First-principles data

a-Al₂O₃ slab with 7.2 surface OH per nm², inhibitor layer of bis(dimethylamino)dimethylsilane (bound by SiMe2(NMe2)2 + H* → SiC4H12N* + C2H7N), 1.11 nm² surface unit cell by rev-vdW-DF2//r²SCAN+rVV10 (remark: r2SCAN+rVV10 missed its lab check on layers' densities and losses; one patch of a glass that a learned potential made; the slab has a lower form) -> reaction energy per added molecule from 0 to 0.9 per nm² -1.22 eV
a-HfO₂ slab with 6.7 surface OH per nm², inhibitor layer of trimethylamine (bound by NMe3 → NMe3*), 1.19 nm² surface unit cell by ωB97M-V//r²SCAN+rVV10 (remark: r2SCAN+rVV10 missed its lab check on layers' densities and losses; one patch of a glass that a learned potential made; this layer may not form) -> reaction energy per added molecule from 0 to 0.8 per nm² -1.31 eV
clean Cu(111) surface, inhibitor layer of bis(dimethylamino)dimethylsilane (bound by SiMe2(NMe2)2 → SiC6H17N2* + ½ H2), 1.48 nm² surface unit cell by rev-vdW-DF2//r²SCAN+rVV10 (remark: r2SCAN+rVV10 missed its lab check on layers' densities and losses; this layer may not form) -> reaction energy per added molecule from 0 to 0.7 per nm² 0.03 eV, reaction energy per added molecule from 0.7 to 1.3 per nm² 0.14 eV
methylated a-SiO₂ (SiOCH model) with 2.8 Si-CH₃ and 1.4 OH per nm², inhibitor layer of (dimethylamino)dimethyl(3,3,3-trifluoropropyl)silane (bound by SiMe2(C2H4CF3)(NMe2) + H* → SiC5H10F3* + C2H7N), 1.45 nm² surface unit cell by r²SCAN+rVV10 (remark: this method missed its lab check on layers' densities and losses; another form might fill its gaps; one patch of a glass that a learned potential made; the slab may have a lower form) -> reaction energy per added molecule from 0 to 0.7 per nm² -1.22 eV, reaction energy per added molecule from 0.7 to 1.4 per nm² 0.22 eV
bare W(110), inhibitor layer of N,N-dimethylaniline (bound by PhNMe2 → C8H10N* + ½ H2), 1.48 nm² cell by rev-vdW-DF2//r²SCAN+rVV10 (remark: r2SCAN+rVV10 missed its lab check on layers' densities and losses; its electronic state is in doubt) -> reaction energy per added molecule from 2 to 2.7 per nm² 1.24 eV
clean Ru(0001) surface, inhibitor layer of butylphosphonic acid (bound by BuPO3H2 → PC4H10O3* + ½ H2), 1.57 nm² surface unit cell by RPBE//r²SCAN+rVV10 (remark: r2SCAN+rVV10 missed its lab check on layers' densities and losses) -> reaction energy per added molecule from 0 to 0.6 per nm² -0.39 eV, reaction energy per added molecule from 0.6 to 1.3 per nm² -0.72 eV, reaction energy per added molecule from 1.3 to 1.9 per nm² -0.44 eV, reaction energy per added molecule from 1.9 to 2.5 per nm² -0.26 eV, reaction energy per added molecule from 2.5 to 3.2 per nm² 0.02 eV, reaction energy per added molecule from 3.2 to 3.8 per nm² -0.04 eV
clean Mo(110) surface, inhibitor layer of acetone (bound by acetone → C3H5O* + ½ H2), 1.54 nm² surface unit cell by rev-vdW-DF2//r²SCAN+rVV10 (remark: r2SCAN+rVV10 missed its lab check on layers' densities and losses) -> reaction energy per added molecule from 3.9 to 4.6 per nm² -0.36 eV, reaction energy per added molecule from 4.6 to 5.2 per nm² 0.17 eV